DFT results

Task: estimate the revTPSS result for Ni<sub>6</sub>ZrSi<sub>6</sub> in P6/mmm.
Answer: calculated band gap 0.0 eV

Q: What does HSE06@PBE give for SnSb<sub>2</sub>O<sub>6</sub> in R3 (+1.5% [11-20] uniaxial strain, lateral dimensions fixed)?
A: The calculated band gap is 2.2 eV.

Task: estimate the HSE result for Mg3BiPAs2 in P-6m2 (at 1.5 GPa).
Answer: calculated band gap 0.0 eV

Task: estimate the r²SCAN result for FeIn<sub>2</sub>F<sub>4</sub> in I4/mmm (remark: doubtful).
Answer: calculated band gap 0.0 eV